Calculated properties

crystal  symmetry  system  functional  remark  result
Mn<sub>2</sub>TiSnO<sub>6</sub>  R3, #146  substitutional bismuth impurity at the titanium site (Bi<sub>Ti</sub>), 1-in-4 replacement  r2SCAN  -  net spin magnetic moment per cell 1 μB; maximum local spin moment 4.146 μB
alpha-quartz GeO<sub>2</sub>  -  substitutional gallium impurity at the germanium site (Ga<sub>Ge</sub>), 16.7% Ga doping  r2SCAN+D3(BJ)  -  net spin magnetic moment per cell 1 μB; maximum local spin moment 0.287 μB
GaAlB4N6  Cm  Zn substituting for Al, 1 in 6  PBE  doubtful  net spin magnetic moment per cell 0.332 μB; maximum local spin moment 0.038 μB
BaTiSi<sub>3</sub>O<sub>9</sub>  P-6c2, #188  neutral interstitial barium (Ba<sub>i</sub>), 28-atom simulation cell  PBEsol+U  doubtful: a missing or small moment may come from starting with too little spin, or none  net spin magnetic moment per cell 0.000 μB; maximum local spin moment 0.000 μB
WMo3S6Se2  P3m1  neutral Mo vacancy (site 3 of 3), 36-atom cell  PBE+D3(BJ)  doubtful  net spin magnetic moment per cell 0.106 μB; maximum local spin moment 0.019 μB
ordered Sn<sub>0.25</sub>Si<sub>0.75</sub>C  P-43m, #215  neutral vacant tin site (Va<sub>Sn</sub>), 64-atom simulation cell  r2SCAN  -  net spin magnetic moment per cell 2 μB; maximum local spin moment 0.289 μB
ordered AlP<sub>0.25</sub>As<sub>0.5</sub>Sb<sub>0.25</sub>  Pmm2, #25  substitutional selenium impurity at the phosphorus site (Se<sub>P</sub>), 1-in-4 replacement  revPBE  doubtful  net spin magnetic moment per cell 0.236 μB; maximum local spin moment 0.005 μB
AlB2N3  Cm  neutral B vacancy, 36-atom cell  rev-vdW-DF2  doubtful: the moment doesn't fit the electron count, so bands are partly filled on this k-mesh  net spin magnetic moment per cell 0.599 μB; maximum local spin moment 0.308 μB
SbSI  Pnma  Te substituting for I, 1 in 8  r2SCAN+rVV10  -  net spin magnetic moment per cell 1 μB; maximum local spin moment 0.410 μB
CsCNS  Pnma, #62  substitutional antimony impurity at the sulfur site (Sb<sub>S</sub>), 25% Sb doping  r2SCAN  -  net spin magnetic moment per cell 1 μB
BiSbSeTe<sub>2</sub>  -  neutral vacant bismuth site (Va<sub>Bi</sub>) (next to 4 Se and 2 Te) in a sheet, 20-atom simulation cell  LDA  doubtful  net spin magnetic moment per cell 0.000 μB; maximum local spin moment 0.000 μB
Ge<sub>2</sub>PBr  -  substitutional lithium impurity at the germanium site (Li<sub>Ge</sub>) (3-fold site) in a sheet, 12.5% Li doping  PBE  doubtful  net spin magnetic moment per cell 0.280 μB; maximum local spin moment 0.035 μB